Ti8NbWN10 in Cmmm, orthorhombic was studied in mBEEF, where its density of states within about 0.4 eV of the Fermi level equals 0.442 states/eV per atom.

Within DFT (PBEsol), nitrogen at the oxygen position (next to 1 Mn) in Sr4RuMnO8 in Cmmm, orthorhombic (substitution level 1/16) (remark: not the ground state) is found to have a density of states within about 0.4 eV of the Fermi level of 0.353 states/eV per atom, a net spin moment of the cell of 10.89 μB and a largest spin moment on one atom of 2.451 μB.

Within optB88-vdW, Pt8Sb in I4/mmm, tetragonal is found to have a density of states within about 0.4 eV of the Fermi level of 0.971 states/eV per atom.

MnFe8Co3Ni4 in P4mm, tetragonal was studied in r2SCAN meta-GGA, where its density of states within about 0.4 eV of the Fermi level equals 0.734 states/eV per atom, its spin polarisation near the Fermi level equals -50.23 % and its largest spin moment on one atom equals 2.914 μB.